Relaxed structures from a DFT study of these cases:
- an O vacancy with added N near the interface of amorphous HfO2 on monolayer WS2
- an O vacancy near the interface of amorphous HfO2 on monolayer WS2

They can include metastable forms and reference structures, such as a clean host or a free molecule. Learned potentials proposed many of the starting structures, and made any amorphous part.

A periodic cell (H8Hf46NO95S32W16, charge +4, net moment 1 μB), relaxed in r2SCAN+rVV10:
198
Lattice="12.6808 0 0 0 10.9819 0 0 0 19.6542" pbc="T T T"
S 1.394 1.396 1.539
S 4.541 1.401 1.545
S 7.698 1.396 1.498
S 10.907 1.395 1.512
S 6.114 4.138 1.525
S 9.309 4.122 1.502
S 12.498 4.125 1.518
S 1.401 6.877 1.527
S 7.703 6.882 1.498
S 10.902 6.869 1.481
S 2.984 9.637 1.532
S 6.125 9.637 1.545
S 9.315 9.64 1.502
S 12.507 9.638 1.487
S 2.966 4.138 1.576
S 4.53 6.893 1.563
W 9.296 0.484 3.044
W 9.297 5.966 3.04
W 10.917 8.709 3.031
W 2.964 0.477 3.104
W 6.133 0.482 3.095
W 12.483 0.468 3.078
W 1.378 3.217 3.115
W 4.553 3.224 3.116
W 7.716 3.227 3.061
W 10.894 3.226 3.072
W 2.965 5.97 3.123
W 6.136 5.97 3.087
W 12.482 5.963 3.065
W 1.389 8.71 3.075
W 4.554 8.719 3.111
W 7.722 8.711 3.064
S 7.73 1.405 4.628
S 10.862 1.38 4.608
S 6.157 4.143 4.649
S 9.303 4.148 4.62
S 12.461 4.146 4.646
S 1.366 6.886 4.65
S 7.737 6.887 4.62
S 10.874 6.875 4.585
S 9.332 9.615 4.581
S 12.484 9.615 4.604
S 1.367 1.379 4.666
S 4.549 1.389 4.667
S 2.966 4.138 4.694
S 4.569 6.884 4.667
S 2.962 9.621 4.657
S 6.16 9.63 4.662
H 11.309 7.953 6.688
H 8.656 9.931 6.777
H 8.809 3.49 7.149
O 12.116 7.834 7.204
O 11.543 10.594 7.223
O 11.526 2.494 7.306
H 6.158 5.474 7.28
O 6.786 6.196 7.444
O 8.563 10.66 7.411
Hf 10.276 1.063 7.452
O 3.3 6.53 7.543
O 5.235 1.171 7.933
O 8.685 2.878 7.896
O 5.105 3.952 7.863
O 1.931 9.908 7.88
O 1.162 4.748 7.997
O 4.435 9.707 7.974
N 1.59 1.891 8.136
Hf 3.324 4.706 8.243
Hf 3.275 0.485 8.267
Hf 12.591 6.241 8.409
Hf 0.025 9.536 8.415
O 11.185 4.841 8.537
Hf 6.264 10.403 8.492
Hf 3.274 8.153 8.641
O 2.778 2.536 8.657
Hf 6.508 2.746 8.661
O 7.499 8.785 8.681
Hf 12.614 3.203 8.772
O 1.205 7.709 9.017
O 7.425 0.882 9.312
O 0.764 1.307 9.277
Hf 7.09 6.81 9.265
O 10.303 0.639 9.38
O 9.128 6.355 9.475
O 5.084 7.44 9.483
O 10.735 8.755 9.47
Hf 9.108 9.864 9.531
O 7.353 4.508 9.603
Hf 9.504 4.358 9.738
O 3.08 0.186 10.184
O 3.517 5.182 10.152
O 11.191 3.081 10.389
O 12.248 6.461 10.408
O 0.46 9.793 10.391
O 5.732 10.413 10.432
O 5.835 2.583 10.522
O 0.937 3.783 10.561
O 3.039 8.201 10.745
O 8.609 2.803 10.971
Hf 10.209 7.26 11.044
O 8.533 8.483 10.978
O 6.502 6.209 11.248
Hf 0.853 7.957 11.212
Hf 1.171 0.563 11.276
Hf 10.193 1.532 11.292
O 8.761 10.935 11.3
Hf 6.825 0.966 11.408
O 10.291 5.226 11.447
Hf 4.561 6.714 11.372
Hf 6.772 4.15 11.649
Hf 2.71 3.982 11.679
Hf 4.069 10.086 11.673
Hf 12.253 4.693 11.828
O 12.024 0.804 12.147
O 1.512 5.607 12.072
O 11.662 8.207 12.136
O 2.022 2.134 12.31
O 4.81 4.434 12.315
O 5.191 8.516 12.376
O 2.17 10.3 12.478
O 4.87 0.617 12.644
Hf 8.311 9.305 12.843
O 6.853 2.444 12.999
O 8.166 4.696 13.071
O 9.348 7.37 13.075
O 1.485 7.957 13.071
O 7.174 10.87 13.21
O 9.798 1.723 13.264
O 3.734 6.593 13.327
O 12.377 3.51 13.41
O 10.027 9.847 13.52
O 2.723 4.104 13.739
O 12.173 6.104 13.679
Hf 1.774 6.147 14.118
Hf 11.1 7.965 14.139
Hf 11.188 0.425 14.162
Hf 1.385 2.563 14.295
Hf 8.529 3.029 14.292
O 6.012 6.015 14.301
Hf 5.082 7.864 14.339
Hf 5.885 0.917 14.426
Hf 8.068 6.293 14.446
O 7.223 8.338 14.414
Hf 1.633 9.499 14.424
Hf 4.614 4.569 14.548
O 12.281 9.661 14.545
O 1.798 0.555 14.757
O 3.564 9.123 14.876
O 4.719 2.502 15.091
O 10.001 6.159 15.211
Hf 11.552 4.777 15.269
O 12.475 1.738 15.416
O 0.92 4.571 15.415
O 1.317 7.601 15.434
O 7.479 1.786 15.499
O 10.194 3.245 15.471
O 7.818 4.526 15.544
O 3.342 5.765 15.628
O 5.703 10.307 15.611
O 10.192 0.553 15.83
O 9.988 8.711 15.89
O 2.269 2.615 16.207
O 5.243 7.835 16.386
O 11.99 6.563 16.462
O 7.859 6.949 16.512
O 5.284 4.478 16.64
Hf 7.074 8.909 16.627
O 1.647 9.679 16.716
Hf 1.292 0.718 16.822
Hf 3.889 9.509 16.9
Hf 11.221 2.084 17.1
Hf 4.245 2.476 17.125
O 8.088 10.544 17.125
O 11.798 4.089 17.238
Hf 10.164 7.115 17.159
Hf 0.812 7.749 17.335
O 3.354 0.543 17.363
Hf 1.214 4.008 17.388
Hf 7.211 5.076 17.363
Hf 10.255 10.189 17.382
O 12.063 0.127 17.476
Hf 7.749 1.565 17.484
Hf 3.785 5.982 17.557
O 5.817 1.56 17.923
O 3.067 7.915 17.872
O 1.6 5.94 17.967
O 11.595 8.462 18.009
O 0.537 2.223 18.09
O 3.253 3.994 18.138
O 9.73 1.263 18.227
O 7.84 3.436 18.16
O 5.657 9.52 18.155
O 9.158 5.673 18.286
O 8.927 8.54 18.262
H 5.824 10.424 18.474
O 5.69 6.102 18.553
H 9.545 4.871 18.659
H 5.87 6.924 19.027
H 8.805 8.365 19.201

A periodic cell (H8Hf46NO95S32W16, charge +1, net moment 2 μB), relaxed in r2SCAN+rVV10:
198
Lattice="12.6808 0 0 0 10.9819 0 0 0 19.6542" pbc="T T T"
S 7.814 1.44 1.51
S 11.028 1.441 1.534
S 6.231 4.184 1.536
S 9.431 4.163 1.515
S 12.615 4.171 1.534
S 1.516 6.926 1.537
S 7.814 6.924 1.505
S 11.02 6.911 1.486
S 3.097 9.692 1.547
S 6.236 9.689 1.549
S 9.431 9.693 1.501
S 12.626 9.69 1.502
S 1.509 1.445 1.56
S 4.652 1.45 1.558
S 3.083 4.188 1.583
S 4.643 6.95 1.578
W 11.03 8.752 3.037
W 3.084 0.528 3.13
W 6.249 0.531 3.108
W 9.413 0.53 3.065
W 12.599 0.513 3.108
W 1.498 3.271 3.136
W 4.672 3.273 3.131
W 7.834 3.272 3.076
W 11.015 3.274 3.096
W 3.082 6.021 3.137
W 6.25 6.019 3.099
W 9.415 6.012 3.051
W 12.599 6.01 3.082
W 1.507 8.759 3.091
W 4.669 8.772 3.127
W 7.835 8.757 3.067
S 7.842 1.449 4.649
S 10.976 1.429 4.646
S 9.417 4.198 4.639
S 7.852 6.936 4.636
S 10.987 6.929 4.599
S 12.593 9.644 4.629
S 9.442 9.651 4.583
S 1.494 1.437 4.685
S 4.674 1.44 4.692
S 3.092 4.189 4.709
S 6.275 4.194 4.666
S 12.579 4.202 4.671
S 1.483 6.936 4.673
S 4.685 6.936 4.686
S 3.074 9.669 4.684
S 6.277 9.676 4.673
H 8.937 10.052 6.715
H 11.227 7.426 6.967
N 2.265 1.946 7.067
H 8.949 3.395 7.171
O 11.83 10.643 7.281
O 11.964 2.557 7.396
H 6.243 5.402 7.401
O 12.092 7.5 7.391
O 9.066 10.744 7.373
O 6.636 6.279 7.548
Hf 10.627 1.165 7.553
O 1.49 4.733 7.643
O 3.55 6.617 7.564
O 5.241 3.834 7.76
O 8.875 2.794 7.933
O 4.254 9.737 7.88
O 1.867 9.726 7.996
Hf 3.523 4.739 8.217
O 5.082 1.055 8.262
Hf 3.07 0.417 8.375
O 11.003 4.938 8.413
Hf 12.593 9.28 8.429
Hf 0.863 2.904 8.485
O 7.504 8.936 8.507
Hf 0.045 5.853 8.597
Hf 6.517 2.577 8.664
Hf 3.213 8.148 8.689
Hf 5.935 10.171 8.883
O 1.246 7.495 9.107
O 7.422 0.662 9.258
O 1.038 1.074 9.257
Hf 7.133 6.996 9.271
O 9.057 6.393 9.438
O 10.646 8.82 9.424
Hf 9.043 10.025 9.433
O 10.406 0.701 9.453
O 2.906 3.125 9.456
O 7.392 4.387 9.558
Hf 9.537 4.367 9.649
O 5.224 8.009 9.604
O 0.623 4.267 10.019
O 3.583 5.543 10.089
O 3.117 0.118 10.348
O 0.38 9.682 10.375
O 5.873 2.522 10.526
O 12.113 6.529 10.473
O 11.103 3.173 10.594
O 3.006 8.222 10.835
O 5.731 10.541 10.808
O 8.386 8.52 10.872
O 8.51 2.651 11.008
Hf 10.14 7.328 10.971
O 6.462 6.206 11.113
Hf 1.109 0.479 11.203
Hf 0.815 7.909 11.222
Hf 10.258 1.555 11.34
O 8.816 10.918 11.328
Hf 7.042 1.056 11.441
Hf 2.778 3.984 11.375
O 10.175 5.308 11.415
Hf 4.552 6.849 11.367
Hf 6.76 4.154 11.563
Hf 12.115 4.683 11.71
Hf 3.985 10.102 11.889
O 1.454 5.477 11.987
O 1.715 2.286 12.056
O 11.989 0.734 12.211
O 4.763 4.377 12.19
O 11.567 8.249 12.152
O 5.217 8.536 12.479
O 2.003 10.216 12.502
Hf 8.196 9.281 12.788
O 6.761 2.443 13.035
O 8.118 4.666 13.043
O 9.218 7.375 13.011
O 4.465 0.555 13.084
O 1.423 7.875 13.083
O 3.69 6.568 13.233
O 7.082 10.879 13.199
O 9.746 1.685 13.311
O 12.243 3.544 13.385
O 9.891 9.815 13.549
O 2.722 4.002 13.631
O 12.11 6.113 13.642
Hf 1.735 6.061 14.028
Hf 10.995 7.928 14.093
Hf 11.119 0.35 14.169
Hf 1.279 2.577 14.152
O 5.959 5.949 14.206
Hf 8.47 3.009 14.295
Hf 4.565 4.473 14.445
Hf 7.999 6.27 14.412
Hf 5.007 7.773 14.366
O 7.148 8.309 14.426
Hf 1.55 9.439 14.417
Hf 5.828 0.868 14.471
O 12.191 9.574 14.585
O 1.66 0.535 14.677
O 3.512 9.095 14.847
O 4.73 2.505 15.123
Hf 11.5 4.761 15.197
O 9.935 6.154 15.155
O 0.879 4.539 15.325
O 12.391 1.752 15.369
O 1.336 7.517 15.415
O 7.466 1.774 15.538
O 10.122 3.255 15.479
O 7.755 4.515 15.526
O 3.338 5.731 15.524
O 5.663 10.261 15.68
O 10.127 0.53 15.84
O 9.862 8.7 15.907
O 2.221 2.592 16.112
O 11.93 6.56 16.399
O 5.187 7.77 16.395
O 7.797 6.912 16.499
O 5.239 4.488 16.614
Hf 7.04 8.876 16.634
Hf 1.237 0.717 16.734
O 1.596 9.664 16.665
Hf 3.846 9.496 16.872
Hf 11.171 2.08 17.065
Hf 4.19 2.466 17.101
Hf 10.112 7.099 17.131
O 11.775 4.086 17.179
O 8.029 10.515 17.188
O 3.301 0.526 17.302
Hf 1.18 3.979 17.305
Hf 7.149 5.054 17.349
Hf 0.774 7.72 17.277
O 12.023 0.115 17.43
Hf 10.208 10.171 17.392
Hf 7.704 1.548 17.51
Hf 3.753 5.971 17.475
O 3.014 7.9 17.83
O 5.758 1.566 17.914
O 1.563 5.914 17.881
O 0.503 2.21 18.029
O 11.545 8.446 17.966
O 3.197 3.984 18.079
O 9.701 1.26 18.225
O 7.794 3.425 18.161
O 5.598 9.425 18.172
O 9.117 5.652 18.258
O 8.882 8.495 18.281
O 5.621 6.063 18.544
H 5.791 10.295 18.556
H 9.493 4.861 18.662
H 5.779 6.864 19.059
H 8.752 8.286 19.212

A periodic cell (H8Hf46NO95S32W16, charge +1), relaxed in r2SCAN+rVV10:
198
Lattice="12.6808 0 0 0 10.9819 0 0 0 19.6542" pbc="T T T"
S 7.791 1.497 1.502
S 11.008 1.5 1.52
S 6.208 4.237 1.533
S 9.407 4.215 1.506
S 12.598 4.223 1.523
S 1.497 6.983 1.52
S 7.791 6.978 1.492
S 10.998 6.964 1.468
S 6.216 9.75 1.538
S 9.41 9.75 1.484
S 3.08 9.752 1.533
S 12.608 9.75 1.482
S 1.494 1.504 1.553
S 4.631 1.51 1.554
S 3.063 4.243 1.58
S 4.626 7.005 1.565
W 9.394 0.586 3.05
W 9.392 6.066 3.037
W 11.012 8.81 3.017
W 3.062 0.584 3.122
W 6.228 0.588 3.102
W 12.582 0.572 3.092
W 1.478 3.326 3.131
W 4.649 3.33 3.131
W 7.813 3.326 3.07
W 10.993 3.331 3.085
W 3.061 6.08 3.124
W 6.229 6.075 3.092
W 12.58 6.067 3.064
W 1.486 8.818 3.072
W 4.65 8.828 3.113
W 7.816 8.813 3.053
S 7.825 1.502 4.64
S 10.957 1.485 4.629
S 9.397 4.254 4.629
S 7.833 6.993 4.624
S 10.966 6.981 4.576
S 9.427 9.706 4.565
S 12.575 9.707 4.608
S 1.464 1.484 4.689
S 4.652 1.494 4.689
S 3.066 4.257 4.706
S 6.255 4.251 4.662
S 12.559 4.26 4.661
S 1.46 6.996 4.655
S 4.663 6.994 4.677
S 3.053 9.722 4.669
S 6.259 9.73 4.662
H 11.253 7.982 6.729
H 8.913 10.018 6.71
H 8.868 3.438 7.167
O 12.061 7.855 7.239
O 11.751 10.7 7.197
O 11.891 2.566 7.396
H 6.191 5.41 7.414
O 8.999 10.713 7.372
Hf 10.544 1.185 7.511
O 6.652 6.263 7.519
O 3.428 6.556 7.612
N 2.551 2.575 7.661
O 5.256 3.9 7.809
O 8.79 2.82 7.915
O 4.242 9.796 7.876
O 1.871 9.883 7.916
O 1.239 4.87 8.04
O 5.123 1.097 8.229
Hf 3.431 4.627 8.151
Hf 3.067 0.592 8.379
O 10.962 4.936 8.393
Hf 12.476 6.157 8.372
O 7.477 8.903 8.539
Hf 12.658 9.545 8.492
Hf 0.673 2.921 8.643
Hf 3.155 8.208 8.605
Hf 6.524 2.609 8.666
Hf 5.942 10.206 8.83
O 1.123 7.684 9.003
O 2.911 2.735 9.175
O 7.434 0.668 9.259
O 0.859 0.987 9.269
Hf 7.083 6.949 9.269
O 10.398 0.673 9.418
O 9.037 6.385 9.438
Hf 9.041 9.988 9.43
O 5.149 7.915 9.547
O 10.655 8.797 9.46
O 7.371 4.418 9.594
Hf 9.498 4.361 9.67
O 3.571 5.228 10.139
O 3.103 0.115 10.314
O 12.164 6.4 10.372
O 5.875 2.508 10.534
O 11.109 3.168 10.498
O 0.859 3.709 10.542
O 0.388 9.683 10.494
O 2.939 8.143 10.729
O 5.743 10.501 10.764
O 8.384 8.491 10.889
O 8.527 2.648 10.975
Hf 10.116 7.3 10.966
O 6.38 6.178 11.127
Hf 1.129 0.492 11.239
Hf 0.804 7.839 11.188
Hf 10.265 1.55 11.297
Hf 4.463 6.805 11.28
O 8.83 10.904 11.314
Hf 7.042 1.028 11.424
O 10.187 5.281 11.417
Hf 2.679 3.952 11.582
Hf 6.724 4.132 11.602
Hf 12.138 4.635 11.739
Hf 3.996 10.115 11.865
O 1.432 5.554 12.004
O 11.584 8.128 12.126
O 12.006 0.78 12.21
O 1.956 2.106 12.28
O 4.793 4.247 12.335
O 5.128 8.491 12.437
O 2.063 10.223 12.528
Hf 8.212 9.266 12.787
O 4.546 0.564 13.016
O 6.82 2.404 13.032
O 8.114 4.661 13.047
O 9.228 7.358 13.022
O 1.432 7.888 13.064
O 3.684 6.507 13.193
O 7.096 10.85 13.19
O 9.757 1.69 13.279
O 12.305 3.517 13.395
O 9.925 9.797 13.514
O 2.655 4.066 13.682
O 12.131 6.095 13.698
Hf 1.708 6.086 14.06
Hf 11.005 7.915 14.089
Hf 11.116 0.354 14.155
Hf 1.31 2.52 14.231
Hf 8.489 3.003 14.292
O 5.965 5.927 14.25
Hf 4.98 7.73 14.33
Hf 8.005 6.262 14.42
O 7.129 8.294 14.394
Hf 1.559 9.436 14.417
Hf 5.85 0.873 14.46
Hf 4.562 4.472 14.466
O 12.2 9.58 14.542
O 1.705 0.5 14.748
O 3.507 9.057 14.864
O 4.709 2.485 15.121
Hf 11.514 4.754 15.248
O 9.952 6.153 15.166
O 12.403 1.709 15.385
O 0.883 4.541 15.393
O 1.275 7.53 15.427
O 7.474 1.776 15.539
O 10.149 3.233 15.474
O 7.785 4.508 15.536
O 3.353 5.791 15.529
O 5.657 10.284 15.679
O 10.13 0.514 15.831
O 9.894 8.689 15.893
O 2.222 2.575 16.158
O 5.197 7.78 16.373
O 11.931 6.503 16.486
O 7.803 6.915 16.494
O 5.24 4.468 16.622
Hf 7.023 8.872 16.607
O 1.598 9.637 16.704
Hf 1.245 0.68 16.787
Hf 3.851 9.476 16.876
Hf 11.176 2.051 17.077
Hf 4.197 2.445 17.115
Hf 10.11 7.093 17.141
O 11.767 4.046 17.222
O 8.027 10.505 17.165
O 3.307 0.506 17.339
Hf 7.153 5.047 17.348
Hf 0.771 7.705 17.311
O 12.016 0.093 17.449
Hf 1.175 3.963 17.355
Hf 10.202 10.156 17.387
Hf 7.705 1.536 17.511
Hf 3.755 5.958 17.489
O 3.026 7.881 17.841
O 5.765 1.551 17.929
O 1.575 5.899 17.916
O 11.547 8.444 17.974
O 0.504 2.181 18.062
O 3.208 3.969 18.093
O 9.695 1.241 18.224
O 7.792 3.417 18.159
O 5.608 9.404 18.169
O 9.111 5.647 18.261
O 8.89 8.496 18.278
O 5.63 6.075 18.537
H 5.801 10.269 18.563
H 9.489 4.856 18.664
H 5.788 6.892 19.026
H 8.758 8.298 19.211

A periodic cell (H8Hf46NO95S32W16, charge -1), relaxed in r2SCAN+rVV10:
198
Lattice="12.6808 0 0 0 10.9819 0 0 0 19.6542" pbc="T T T"
S 1.342 1.492 1.527
S 4.484 1.5 1.524
S 7.652 1.493 1.486
S 10.861 1.493 1.512
S 2.91 4.228 1.54
S 6.069 4.227 1.51
S 9.266 4.21 1.505
S 12.445 4.214 1.51
S 1.343 6.975 1.491
S 4.484 6.991 1.526
S 7.658 6.969 1.479
S 10.851 6.956 1.461
S 2.93 9.744 1.502
S 6.075 9.743 1.516
S 9.262 9.743 1.479
S 12.455 9.737 1.467
W 9.246 0.578 3.039
W 9.255 6.062 3.035
W 1.344 8.806 3.049
W 7.668 8.804 3.037
W 10.865 8.798 3.009
W 2.915 0.576 3.095
W 6.079 0.583 3.076
W 12.437 0.559 3.073
W 1.334 3.313 3.106
W 4.497 3.322 3.097
W 7.667 3.318 3.059
W 10.851 3.319 3.081
W 2.914 6.067 3.082
W 6.084 6.066 3.065
W 12.435 6.061 3.05
W 4.501 8.818 3.077
S 7.672 1.491 4.627
S 10.812 1.462 4.615
S 6.097 4.245 4.638
S 9.253 4.245 4.625
S 12.423 4.255 4.643
S 1.325 6.986 4.633
S 4.508 6.984 4.642
S 7.681 6.985 4.607
S 10.834 6.981 4.584
S 2.913 9.716 4.64
S 6.101 9.723 4.637
S 9.275 9.696 4.555
S 12.437 9.688 4.592
S 1.321 1.472 4.664
S 4.5 1.49 4.663
S 2.921 4.249 4.667
H 8.905 10.064 6.708
O 11.934 2.498 7.101
H 9.014 3.442 7.198
O 11.78 10.635 7.214
N 2.664 2.656 7.383
H 10.97 7.279 7.364
O 11.924 7.401 7.445
O 1.677 9.176 7.409
O 9.046 10.755 7.363
Hf 10.608 1.151 7.53
H 6.271 5.466 7.461
O 6.798 6.287 7.537
O 1.419 4.945 7.629
O 3.619 6.52 7.707
O 8.889 2.795 7.914
O 5.405 3.942 7.878
O 5.361 1.186 8.175
Hf 0.818 2.986 8.17
O 4.003 10.067 8.235
Hf 3.517 4.544 8.256
Hf 12.613 9.229 8.26
O 11.062 4.843 8.459
Hf 3.082 8.22 8.511
O 7.525 8.945 8.516
Hf 3.361 1.251 8.647
Hf 6.72 2.672 8.667
Hf 0.07 5.873 8.707
Hf 5.901 10.191 8.873
O 1.1 1.303 9.222
O 1.231 7.513 9.225
O 7.505 0.613 9.328
Hf 7.201 6.988 9.293
O 10.432 0.699 9.444
Hf 9.062 10.001 9.441
O 9.158 6.409 9.466
O 5.311 8.053 9.523
O 10.658 8.779 9.454
O 7.517 4.456 9.618
Hf 9.629 4.365 9.736
O 3.432 2.979 9.824
O 0.702 4.207 9.934
O 3.591 5.465 10.235
O 0.424 9.838 10.163
O 3.082 0.366 10.523
O 6.038 2.535 10.527
O 11.19 3.13 10.637
O 12.22 6.533 10.646
O 3.034 8.38 10.702
O 5.663 10.618 10.784
O 8.404 8.483 10.895
O 8.601 2.646 11.005
Hf 10.221 7.316 10.999
Hf 1.114 0.599 11.106
O 6.412 6.181 11.114
Hf 4.531 6.995 11.186
Hf 0.835 8.149 11.208
Hf 10.319 1.521 11.345
Hf 7.117 1.02 11.412
O 10.27 5.289 11.447
O 8.892 10.873 11.364
Hf 3.018 3.929 11.559
Hf 6.84 4.145 11.604
Hf 12.255 4.618 11.694
Hf 3.924 10.174 11.889
O 1.714 2.311 12.137
O 1.504 5.255 12.108
O 12.016 0.721 12.243
O 11.614 8.365 12.174
O 4.935 4.116 12.393
O 1.858 10.128 12.41
O 5.163 8.573 12.471
Hf 8.25 9.253 12.794
O 9.293 7.353 13.029
O 1.535 7.806 13.029
O 6.887 2.359 13.06
O 8.201 4.639 13.077
O 3.768 6.461 13.089
O 7.047 10.794 13.141
O 4.399 0.54 13.192
O 9.789 1.659 13.328
O 12.255 3.539 13.454
O 9.909 9.808 13.613
O 12.169 6.139 13.695
O 2.837 3.927 13.771
Hf 1.814 6.023 14.009
Hf 11.056 7.914 14.107
Hf 11.163 0.33 14.174
Hf 1.313 2.554 14.173
O 6.037 5.912 14.225
Hf 8.536 2.97 14.327
Hf 4.996 7.678 14.286
Hf 5.882 0.843 14.445
Hf 8.059 6.25 14.433
O 7.177 8.275 14.4
Hf 1.58 9.4 14.38
Hf 4.678 4.411 14.504
O 12.237 9.556 14.61
O 1.706 0.489 14.671
O 3.542 9.052 14.816
O 4.829 2.457 15.203
Hf 11.566 4.741 15.202
O 9.992 6.127 15.188
O 12.443 1.705 15.397
O 0.954 4.523 15.354
O 1.342 7.499 15.387
O 10.18 3.226 15.515
O 3.468 5.828 15.475
O 7.526 1.732 15.57
O 7.801 4.49 15.551
O 5.708 10.28 15.698
O 10.177 0.503 15.863
O 9.938 8.662 15.924
O 2.269 2.535 16.144
O 5.232 7.77 16.335
O 11.996 6.492 16.465
O 7.845 6.903 16.512
O 5.293 4.48 16.647
Hf 7.058 8.854 16.581
Hf 1.278 0.67 16.733
O 1.652 9.627 16.655
Hf 3.894 9.46 16.831
Hf 11.221 2.047 17.082
Hf 4.236 2.392 17.143
O 11.838 4.04 17.197
Hf 10.186 7.067 17.153
O 8.071 10.463 17.211
O 3.347 0.478 17.323
Hf 1.237 3.934 17.32
Hf 0.839 7.686 17.266
Hf 7.2 5.038 17.366
Hf 10.262 10.136 17.401
O 12.072 0.081 17.457
Hf 7.746 1.504 17.537
Hf 3.813 5.953 17.459
O 3.073 7.875 17.815
O 1.649 5.878 17.868
O 5.806 1.521 17.979
O 0.558 2.165 18.049
O 11.635 8.424 17.966
O 3.261 3.951 18.074
O 9.739 1.231 18.242
O 7.821 3.395 18.17
O 5.643 9.352 18.155
O 9.171 5.617 18.262
O 9.005 8.461 18.318
O 5.672 6.105 18.534
H 5.844 10.207 18.566
H 9.543 4.818 18.655
H 5.824 6.947 18.98
H 8.892 8.267 19.253
